Computed values

- rearranged form of bare monoclinic HfO2(001), then modified (added HCl: 0.9 per nm²), recoil ejection of H from the surface, kick along the outward normal to the H atom, which has 1 H-O bond to the surface and is outermost, 1.06 nm² cell at 0 K: RPBE on r2SCAN geometries (remark: not checked against measurements) frozen-atom removal energy (to take neutral H far away with every atom frozen) 5.05 eV